Simulation summary

Crystal; Symmetry; System; Functional; Result
YZrTaO6; P312; -; PBE0; formation energy -3.41 eV per atom
ScZrN2; P4_2/mmc; -; phonons alone in r²SCAN, at 300 K; "mean free path of electrons at 300 K in r2SCAN, with any correction for spin-orbit coupling 9.7 nm; phonon-limited resistivity at 300 K 12.19 μΩ cm"
ScZr4C4O; I4/mmm; -; DFT (r2SCAN); "shear modulus 169 GPa; Young's modulus 404 GPa"
Y3Si5; P-62m; -; DFT (r2SCAN); formation energy -0.70 eV per atom
Y2W3O12; P-1; -; r²SCAN0; static dielectric constant 7.3
PdSeS; P2_12_12_1; temperature: 900, bands: hse06, carriers: electrons, doping: 19; strained cells' levels (r²SCAN, without spin-orbit coupling); electrons' deformation potential 2.5 eV
VO2F; Cc; -; DFT (r2SCAN); static dielectric constant 24.3
SrCa2PbSe3S; P4/mmm; (100) surface; DFT (r2SCAN); surface energy 0.33 J/m²
Bi2TeS2; R-3m; -; DFT (r2SCAN); "density 6.71 g/cm³; energy above competing phases 24 meV/atom; cohesive energy 2.90 eV/atom"
NiPdRh2O6; R3; -; Meep, on r²SCAN+U with the gap of HSE06; "wire-grid extinction ratio at 365 nm 28.4 dB; wire-grid transmittance at 365 nm 66 %"
Na4Cl; R-3m; spin-orbit: if heavy; DFT (r2SCAN); resistivity at 300 K of a square wire 8 nm wide in r2SCAN, with any correction for spin-orbit coupling 20.4 μΩ cm
2H-LiTaSe2; -; temperature: 300, bands: hse06, carriers: holes, doping: 19; AMSET without the carriers' screening of phonons (r²SCAN's bands fitted to HSE06's, with spin-orbit coupling); "mobility of holes at 300 K by AMSET 138 cm²/(V s); mobility of holes at 300 K by AMSET along the second-best axis 175 cm²/(V s); share of polar phonons in the pure crystal's scattering of holes at 300 K 94 %; rate at which polar phonons scatter holes in the pure crystal at 300 K 23.2 per ps; mobility with 10¹⁹ holes per cm³ at 300 K by AMSET 76 cm²/(V s); conductivity with 10¹⁹ holes per cm³ at 300 K by AMSET 122 S/cm"